Calculations on CoMnPtTi (space group Pmmm) with r2SCAN yield a log moment slope with log volume of 1.04 and a hydrostatic bulk modulus of 158 GPa.
With r2SCAN, we obtain for B₂Rh₅Sc₂Zr (space group P4/mbm) a mean Bader basin volume (Sc) of 10.1 Å³, a mean Bader basin volume (Zr) of 12.6 Å³, a mean Bader basin volume (Rh) of 18.4 Å³ and a mean Bader basin volume (B) of 8.0 Å³.